Computed values

- In3LaY2 [P4/mmm]: r²SCAN (remark: metallic, and in good metals electrons carry most of the heat) B/G ratio 2.30, compressional wave velocity 3.74 km s⁻¹, v_t 1.96 km s⁻¹, Debye velocity 2.19 km s⁻¹, Debye temperature θ_D 215 K, minimum lattice thermal conductivity 0.46 W/(m·K)
- NiAs-type NiBi [P63/mmc]: r²SCAN resistivity–mean free path product along the worst axis 11.5 ×10⁻¹⁶ Ω m²
- SeF [P1]: r²SCAN+rVV10 shifted to the HSE06 gap principal refractive index at 589 nm (axis inclined 22° to c) 2.14, refractive index at 589 nm nearly normal to the ac plane 2.32, refractive index at 589 nm for light polarized at 9° to a 2.86
- AgCo2Sc4 [R-3m]: r²SCAN shear modulus μ 32.4 GPa, Young's modulus 85.2 GPa, Poisson's ratio 0.31, crystallographic density D_x 5.23 g/cc, bulk modulus of elasticity 76.6 GPa, A^U 1.1
- Hg2La3 [I4/mmm]: r²SCAN perceptual lightness L* 85, a* -2, b* 4, CIELAB chroma C* 5
- CuAlSnSe4 [Imma]: r²SCAN shifted to the HSE06 gap calculated absorption onset relative to the band gap 0.20 eV, photon energy at which the direct absorption coefficient reaches 10 μm⁻¹ 1.76 eV, absorption coefficient at 589 nm from direct transitions 13 per μm, ideal solar cell efficiency for a 0.5 μm thick absorber with direct absorption only 19.8 %
- Hf3Zr2In2 [C2/m]: r²SCAN perceptual lightness L* 78, a* 2, b* 3, CIELAB chroma C* 4
- Ca3Cr2H12 [P-3m1]: r²SCAN mean Bader atomic volume of calcium 13.6 Å^3, mean Bader atomic volume of chromium 10.9 Å^3, mean Bader atomic volume of hydrogen 9.4 Å^3